DFT results

1. hexagonal 4H-SiC(112̄0), initially bare, with H adsorbed at 11.2 per nm², removal of one surface atom as CH4(g), simulation cell with a 1.07 nm² cross-section parallel to the surface: RPBE//r2SCAN+rVV10 (remark: not checked against measurements; an upper bound) lowest-energy removal cost among the sites examined, any ligands taken off the surface 3.36 eV
2. diamond-cubic Ge [Fd-3m], Mn on Ge's site, at the measured lattice, charge -2, spin 5/2, about Td symmetry: r2SCAN on HSE06 geometries spin population summed over all Ge atoms 0.56 electrons, spin population summed over all Mn atoms 4.44 electrons
3. a shorted capacitor of polar (Pca21) HfO2 (001) between Mo(110) electrodes, 8 cation planes thick, bcc Mo strained to fit the film, abrupt single-domain model, polarization counted from cubic fluorite, with 1 O added for each outermost cation at its top interface, polarized toward the top interface: PBEsol on r2SCAN+rVV10 geometries (remark: the same calculation in HSE06 missed its lab check) n-type Schottky barrier with polarisation pointing away from the interface 1.60 eV, electron Schottky barrier height with polarization pointing toward the interface 1.64 eV, hole injection barrier at the electrode from which the polarization points away 2.77 eV, hole barrier height for polarization directed toward the interface 2.73 eV
4. single In adatom at a close-packed step on the Ag(100) surface: transition-state theory on RPBE with r2SCAN+rVV10's prefactor (remark: the same calculation in r2SCAN+rVV10 missed its lab check on barriers) Γ_hop per path on the terrace at 25 °C 2e+08 s⁻¹, Γ_hop per path on the terrace at 100 °C 1.3e+09 s⁻¹, Γ_hop per path on the terrace at 250 °C 1.1e+10 s⁻¹, Γ_hop per path on the terrace at 400 °C 3.7e+10 s⁻¹
5. rutile (TiO₂), Au dopant on a Ti site (Au(Ti)), spin-polarized, total moment 0 μB at charge state -1 and 1 μB at charge state -2: HSE06 (remark: depends on the cell's size; a lower state was found; such barriers missed their lab check, and real ones can be far lower) Marcus activation energy for electron capture by the defect in charge state -1 0.00 eV
6. zinc-blende InP [F-43m], Nb on In's site, in its lowest form at each charge: DD-r2SCAN transition level ε(+1/0) measured from the VBM 0.62 eV, shift per unit pressure of the (+1/0) defect level measured from the valence band edge, ET − EV -6 meV/GPa, pressure coefficient of the (+1/0) transition level relative to the conduction band, as depth below the CBM 93 meV/GPa
7. a free-standing (110) film of 10 cation layers cut from rock salt (Fm-3m) ZnO, 2×2 cell, with 3 H2O taken up on each face per 51 Å² cell: LDA on r2SCAN+rVV10 geometries (remark: not checked against measurements; sensitive to the arrangement of H) absolute difference in E_vac between the top and bottom surfaces 0.00 eV
8. clean m-HfO₂(1̄11), S atom (in F3S; bonded to 3 F, and to O of the surface) of reacted SF4 (split into F3S (on Hf and O) and F (on Hf)), adsorption density 0.76 nm⁻²: HSE06 ΔSCF on r2SCAN+rVV10 geometries (remark: its lab check passed, but had no case like this; other products may be lower; less sure, as electrons probably drifted into a level that the hole pulls down) binding energy Eb of the sulfur 2p3/2 level with respect to the vacuum level of the surface without adsorbates (calibrated to one measured line) 175.11 eV